- Hf5TiC5 (space group C2/m), (010) surface: r²SCAN vacuum work function 3.64 eV
- fcc Ca (space group Fm$\bar{3}$m, no. 225), (111) surface plane: r²SCAN vacuum work function 3.05 eV [observed: Ca (Fm-3m): work function 2.8 eV (average of many determinations)]
- VO$_{2}$ (space group C2, no. 5), (60$\bar{1}$) surface plane: r²SCAN vacuum work function 4.99 eV [observed: VO2 (P21/c): work function 4.81 eV]
- Tc3Co4Si (space group I4/mmm), (112) surface: r²SCAN vacuum work function 4.46 eV
- ZrSc$_{4}$N$_{5}$ (space group I4/mmm, no. 139), (001) surface plane: r²SCAN vacuum work function 2.62 eV
- AuSc$_{3}$O (space group I4/mcm, no. 140), (211) surface plane: r²SCAN vacuum work function 3.64 eV
- Ga$_{2}$CuSc$_{3}$ (space group P$\bar{3}$m1, no. 164), (10$\bar{1}$0) surface plane: r²SCAN vacuum work function 3.54 eV
- Sc$_{6}$SbSe$_{4}$ (space group C2/m, no. 12), (10$\bar{1}$) surface plane: r²SCAN vacuum work function 3.12 eV
- neodymium copper germanide NdCu2Ge2 (space group I4/mmm), (112) slab: r²SCAN vacuum work function 4.21 eV
- HgBa (space group Pm$\bar{3}$m, no. 221), (211) surface plane: r²SCAN vacuum work function 2.39 eV
- Nb$_{3}$B$_{3}$C (space group Cmcm, no. 63), (131) surface plane: r2SCAN+rVV10 vacuum work function 4.17 eV
- NiSc$_{2}$S (space group Cmcm, no. 63), (010) surface plane, without spin polarization: r2SCAN+rVV10 vacuum work function 3.37 eV
- Pd$_{3}$Ge$_{4}$ (space group R$\bar{3}$m, no. 166), (10$\bar{1}$4) surface plane: r2SCAN+rVV10 vacuum work function 4.60 eV
- InNb$_{6}$Sb (space group Pm$\bar{3}$, no. 200), (100) surface plane: r²SCAN vacuum work function 4.05 eV
- Cu$_{5}$Mn$_{3}$ (space group Cmmm, no. 65), (221) surface plane: r²SCAN vacuum work function 4.55 eV
- CoMo$_{4}$Zr$_{9}$ (space group P6$_{3}$/mmc, no. 194), (0001) surface plane, without spin polarization: r²SCAN vacuum work function 3.15 eV